Simulation summary

Q: What does rev-vdW-DF2 give for InSeBr [P63mc]?
A: The average volume per atom is 28.6 Å3/atom.

Q: What does r²SCAN give for BaPt3Cu2 [P6/mmm] (+1.2% uniaxial strain along [0001])?
A: The electronic DOS in a window of about ±0.2 eV centered on the Fermi energy is 0.409 states/eV per atom, the E_strained − E_unstrained is 1.149 meV per atom and the uniaxial tensile stress (negative in compression) is 2.103 GPa.